Computed values

*CH3CH2CH2CH → *CH3CH2CH2C + *H over Ru(10-15) by harmonic transition-state theory on optB88-vdW//rev-vdW-DF2 (remark: the same calculation in rev-vdW-DF2 missed its lab check on barriers) → log10 of the forward rate constant in s⁻¹ (200 °C) 12.0, log10 of the forward rate constant in s⁻¹ (300 °C) 12.2, log10 of the forward rate constant in s⁻¹ (400 °C) 12.4, log10 of the backward rate constant in s⁻¹ (300 °C, per site at unit coverages) 5.8